Ba2BiSbO6 in R-3, No. 148; DD-RSH-CAM; calculated band gap 3.7 eV
ScIn4N5 in I-4m2; HSE06; volume 15 Å³ per atom